DFT results

At the r2SCAN meta-GGA level, an O atom (bonded to 2 In and 2 Ga; to 1 In and 2 Ga without the defect; 3.03 Å from the defect) at interstitial H (charge -1; as a hydroxyl; nearest metals Ga at 2.5 Å, Ga at 2.6 Å, In at 2.8 Å, Ga at 3.1 Å and Ga at 3.1 Å) in amorphous 2:1:1 indium-gallium-zinc oxide (remark: not checked against measurements; a learned potential made the glass; it may ionize in a larger cell; metals trap two of the electrons, and in HSE06 such forms are almost never as stable as charge +1; includes a lasting rearrangement of the glass; without the cell's charged background, about 0.2 eV higher per unit of positive charge; with the core hole its sign may differ) shows an initial-state O 1s binding-energy shift (relative to its element's mean in the defect-free film) of -0.10 eV and an initial-state O 1s binding-energy shift (relative to the same atom without the defect) of 0.01 eV. According to PBE0-D3(BJ)/SMD//B3LYP-D4, the aqueous cleavage of the Si-Ge bond of SiH(SiH3)2-GeH3 (a cluster model of SiGe) by F⁻ (3 further explicit waters, etchant at 1 mol/L, associative path) (remark: this method missed its lab check; the change with temperature is unreliable; ωB97M-V's barriers for Ge and SiGe are far above those from measured etch rates) has a log10 of the Eyring rate per bond in s⁻¹ (80 °C, 1 mol/L of etchant) of -4.3. At the transition-state theory on HSE06-D3(BJ)//r2SCAN+rVV10 level, the ligand transfer F* + Zn(CH3)2 → CH3* + ZnF(CH3), which hands CH3 to a top Si atom (originally bonded to 3 O and 1 F) on α-cristobalite SiO2(101) with an F coverage of 4.9 nm⁻² (A = 1.63 nm² per surface cell) (remark: r2SCAN+rVV10 missed its lab check on barriers) shows a log10 of the rate of crossing the barrier in s⁻¹ (from the gas at 1 Torr, per free site, 150 °C) of -10.5, a log10 of the rate of crossing the barrier in s⁻¹ (from the gas at 1 Torr, per free site, 250 °C) of -8.3, a log10 of the rate of crossing the barrier in s⁻¹ (from the gas at 1 Torr, per free site, 350 °C) of -6.8, a log10 of the rate constant of crossing the barrier in s⁻¹ (from the adsorbed state, 150 °C) of -3.5, a log10 of the rate constant of crossing the barrier in s⁻¹ (from the adsorbed state, 250 °C) of -0.6 and a log10 of the rate constant of crossing the barrier in s⁻¹ (from the adsorbed state, 350 °C) of 1.3. At the CCSD(T)//PBE0-D3(BJ) level, the gas-phase reaction CoCl2 + SiH4 → CoHCl + SiH3Cl (remark: not checked against measurements; oxidative addition wasn't searched) shows an activation enthalpy at 298 K (one step, from separated reactants) of 76.4 kJ/mol. According to B2GP-PLYP-D3(BJ)//ωB97X-D3(BJ), the gas-phase dissociation InH2(NEt2) → InH2 + NEt2 (remark: not checked against measurements) has a bond dissociation energy at 0 K of 2.75 eV. According to PBEsol ΔSCF on r2SCAN geometries, the C-O pair (C_{Si}–O_{N}) in β-silicon nitride (charge -1, on the N site with 3 Si at 1.73 to 1.74 Å, atom: Si with 1 O at 1.63 Å and 3 N at 1.72 to 1.73 Å, 1.6 Å from the defect) (remark: such values missed their lab check; the frozen core may make Si's shifts 10 to 20% too large) has a core-level Si 2p binding-energy shift (relative to the perfect crystal) of -0.23 eV. According to ωB97M-V without VV10//ωB97X-D3(BJ), gaseous InF3(C2H4) (name: (ethylene)trifluoroindium) (remark: not checked against measurements) has a mean static electronic polarizability of 8.39 Å³. At the r2SCAN meta-GGA level, the vacancy-H pair (V_{Hf}–H_{i}) in ordered Hf0.5Zr0.5O2 (Pc) (alloy with ordered site occupancies, energetically preferred defect structure taken separately for each charge) (remark: not checked against measurements) shows a relaxation volume (charge -3, Fermi level at the valence band top) of 6.8 Å³, a relaxation volume (charge -3, Fermi level at the conduction band bottom) of 0.5 Å³, a slope of the formation energy with tensile biaxial strain in the (001) plane (charge -3, Fermi level at the valence band top) of -58 meV/% and a slope of the formation energy with tensile strain under uniaxial stress along [100] (charge -3, Fermi level at the valence band top) of 27 meV/%. At the RPBE + Boltzmann transport level, Ag (Fm-3m) shows an electron mean free path at 295 K, as ρλ over the phonon-limited resistivity of 41.4 nm and a current-weighted electron mean free path at 295 K of 42.6 nm. According to transition-state theory on rev-vdW-DF2//r2SCAN+rVV10, the reaction GeH2* → GeH* + H* (decomposition of an adsorbed fragment; the group's H moves to a surface Si atom that is two bonds from its site) bridging the two atoms of one dimer (Si and Si) on clean Si(001)-(2×1) apart from the reaction site (lateral cell area of 2.36 nm²) (remark: r2SCAN+rVV10 missed its lab check on barriers; the path was followed in a higher electronic state) has a log10 of the rate constant of crossing the barrier in s⁻¹ (400 °C) of 8.3, a log10 of the rate constant of crossing the barrier in s⁻¹ (600 °C) of 9.4, a log10 of the rate constant of crossing the barrier in s⁻¹ (800 °C) of 10.0 and a log10 of the rate constant of crossing the barrier in s⁻¹ (1000 °C) of 10.5. According to LAK on r2SCAN geometries, a Zn atom (with a share of the trapped electrons; neighbours O at 1.98, 2.20 and 2.23 Å; nearest metal Ga at 2.42 Å; 1.77 Å from the defect) at an O vacancy (charge 0; the missing O was bonded to 1 Ga and 2 Zn; nearest metals Ga at 1.4 Å, Zn at 1.8 Å, Ga at 2.9 Å, Zn at 3.1 Å and Ga at 3.8 Å) in amorphous InGaZnO4 of low density (5.53 g/cm³) (remark: such values missed their lab check; a learned potential made the glass) has a quadrupole coupling C_Q of ⁶⁷Zn of -32.9 MHz and a field-gradient asymmetry η of 0.12. At the DFT (PBEsol) level, SiC (silicon carbide) (F-43m) (tensile loading in the [111] direction, uniaxial stress state) shows a true tensile stress (at 15% tensile strain) of 48.1 GPa, a true tensile stress (at 17.5% tensile strain) of 47.4 GPa and a true tensile stress (at 20% tensile strain) of 42.1 GPa. At the r2SCAN+rVV10//rev-vdW-DF2 level, H2 adsorbed on CH2CHCHCH2-precovered Ru(0001) with 2.0 CH2CHCHCH2 per nm² (lateral cell area: 1.02 nm²) (remark: the same calculation in rev-vdW-DF2 missed its lab check on clean surfaces; an adsorbed state may be short-lived) shows an adsorption energy (negative if bound) of -0.53 eV. At the HSE06 ΔSCF on r2SCAN geometries level, an O atom (neighbours Zn at 2.01 Å (which has 5 O), In at 2.12 Å (5 O), In at 2.19 Å (6 O), In at 2.24 Å (6 O); 2.55 Å from the defect) at an O vacancy holding one H (charge +1; as H on metal; the missing O was bonded to 4 In; nearest metals In at 2.0 Å, In at 2.3 Å, In at 2.6 Å, In at 2.7 Å and Ga at 3.4 Å) in amorphous In-Ga-Zn oxide (In:Ga:Zn = 10:1:1) (remark: not checked against measurements; a learned potential made the glass; without the cell's charged background, about 0.2 eV higher per unit of positive charge) shows a core-level O 1s binding-energy shift (relative to its element's mean in the defect-free film) of -0.12 eV. At the ωB97M-V//r2SCAN+rVV10 level, F2 precursor or reactant on a fluorinated monoclinic ZrO2(-111) surface with 18.0 fluorine atoms per nm² (coverage 0.75 per nm², reacted: split into 2 × F (on Zr), 1 F-F bond opened) (remark: not checked against measurements; the surface is metastable, as it has a lower form; other products may be lower) shows a reactive adsorption energy from the gas (negative if exothermic) of -2.39 eV. According to optB86b-vdW, a stack of α-In2Se3-type Ga2Se3 (fourfold side up), α-In2Se3-type Ga2Se3 (fourfold side up) and α-In2Se3-type Ga2Se3 (fourfold side down) (bottom to top) in AcBbA BaCcB CaAbC stacking (stacking order: bottom → top, anions: uppercase) (remark: not checked against measurements; rough, as the gap is nearly or fully closed) has a spacing between the facing atomic planes of layers 1 and 2 (from the bottom) of 3.210 Å and a spacing between the facing atomic planes of layers 2 and 3 (from the bottom) of 3.210 Å. At the rev-vdW-DF2 level, interstitial H inside the layer in free-standing monolayer 1T-ZrS2 (remark: depends on the cell's size; the same atoms are lower as another defect; not checked against measurements) shows a binding energy of the free neutral atom to the sheet (positive if bound) of 0.93 eV. According to DFT (PBEsol), vacancy-compensated La-doped Pca2₁ Hf0.5Zr0.5O2, La on 6.25% of cation sites and vacancies on 1.56% of O sites ((111)-oriented film at +2% epitaxial strain, biaxial, one Hf15Zr15La2O63 special quasirandom structure, uniform switching through the t-phase) (remark: not checked against measurements; the tetragonal structure is distorted) has a switching barrier of 37.8 meV per formula unit, an energy of the reversed state relative to the start, with the dopants left in place of 29.1 meV per formula unit and a spontaneous polarization (half the charge switched along c) of 42.2 μC/cm². According to optB88-vdW//r2SCAN+rVV10, MoCl5 adsorbed on a full inhibitor layer of acetic acid (bound by AcOH + OH* → C2H3O2* + H2O; 5.6 per nm²) on Cu2O(100) with 5.6 bridging OH per nm² (a model of copper's native oxide) (1.43 nm² cell) (remark: not checked against measurements; its electronic state is in doubt) has a molecular adsorption energy (negative if bound) of -0.88 eV. At the PBEsol on r2SCAN geometries level, a substitutional Au impurity at the Si site (Au_{Si}) in MoSi2 (molybdenum disilicide) (I4/mmm) (remark: not checked against measurements; may not be converged with the cell's size) shows a solution energy (against bulk Au and bulk Si) of 2.73 eV. According to rev-vdW-DF2, atomic H adsorbed on Al/Sc-terminated Al3Sc(111) precovered with 10.3 H per nm² (lateral cell area: 1.16 nm²) has a net Bader charge on the adsorbate of -0.83 e, a work function change on adsorption of 0.09 eV and a highest harmonic wavenumber of the adsorbate of 1032 cm-1. At the PBE0-D3(BJ)//ωB97X-D3(BJ) level, gaseous Mg(NEtMe)(OH) (name: (ethylmethylamido)(hydroxo)magnesium) (remark: not checked against measurements) shows a vertical ionization energy of 7.32 eV, an adiabatic ionization energy of 7.09 eV, an adiabatic electron affinity of 0.45 eV and an anion vertical detachment energy of 1.07 eV. At the r2SCAN meta-GGA level, Ti segregated to the Σ3(110) twist grain boundary of bcc Mo (A = 0.84 nm² per solute) (remark: this method missed its lab check) shows a segregation energy from a substitutional site in bulk Mo (negative if bound) (most stable site) of 0.12 eV. At the ωB97M-V/SMD//B3LYP-D4 level, the aqueous oxidation of the Si-As bond of SiH2(OH)-AsH2 (a cluster model of arsenic-doped silicon) by H2O2 (3 extra explicit H2O, [etchant] = 1 M, multistep oxidation pathway) (remark: this method missed its lab check) shows a gas-phase electronic part of the Gibbs energy barrier at 25 °C of 47.2 kJ/mol, a continuum solvation part of the Gibbs energy barrier at 25 °C of 3.4 kJ/mol, a zero-point part of the Gibbs energy barrier at 25 °C of -0.1 kJ/mol, a thermal enthalpy part of the Gibbs energy barrier at 25 °C of -3.8 kJ/mol and an entropic (-TΔS) part of the Gibbs energy barrier at 25 °C of 57.4 kJ/mol.